## Mn3Fe (Pmmm)
DFT (r2SCAN) results
density: 6.92 g/cm³
energy above competing phases: 40 meV/atom
cohesive energy: 3.55 eV/atom
states at Fermi level: 0.66 per eV per atom

## tetragonal BaLa3SbTe3 (P4/mmm, no. 123)
DFT (r2SCAN) results
density: 6.01 g/cm³
energy above competing phases: 47 meV/atom
cohesive energy: 4.71 eV/atom
states at Fermi level: 0.41 per eV per atom

## α-AgSO4 (C2/c, no. 15)
DFT (r2SCAN) results
density: 4.30 g/cm³
energy above competing phases: -19 meV/atom
cohesive energy: 3.88 eV/atom

## cubic RbPd2 (Fd-3m, no. 227)
DFT (r2SCAN) results
density: 7.79 g/cm³
cohesive energy: 2.92 eV/atom
states at Fermi level: 0.661 per eV per atom

## monoclinic Tl2Sn2S5 (C2/c, no. 15)
r²SCAN+rVV10 results
density: 5.72 g/cm³
energy above competing phases: 9 meV/atom
cohesive energy: 3.49 eV/atom
lab value: density = 5.73 g/cm³ (X-ray density, X-ray diffraction)

## hexagonal Zr12Pb5C8 (P63/mmc, no. 194)
DFT (r2SCAN) results
density: 8.50 g/cm³
energy above competing phases: 21 meV/atom
cohesive energy: 6.57 eV/atom
states at Fermi level: 0.27 per eV per atom

## tetragonal La5RhTe4 (P4/nmm, no. 129)
r²SCAN+rVV10 results
density: 6.66 g/cm³
energy above competing phases: 40 meV/atom
cohesive energy: 5.29 eV/atom
states at Fermi level: 0.60 per eV per atom

## MnUO4 (Cmmm)
DFT (r2SCAN) results
density: 7.67 g/cm³
energy above competing phases: 35 meV/atom
cohesive energy: 6.23 eV/atom
states at Fermi level: 0.04 per eV per atom
lab value: MnUO4 (Imma): density = 7.54 g/cm³ (X-ray density)